Calculated properties

BaCr$_2$(P$_2$O$_7$)$_2$ (0 1 0) in P$\bar{1}$, no. 2, terminated by half a plane of Ba, with O beneath | r2SCAN+U | surface energy: 0.9 J/m²
delafossite CuFeO2 in R-3m, (11-20) surface, ending in CuFeO2 over CuFeO2 | r2SCAN+U | surface energy: 1.1 J/m²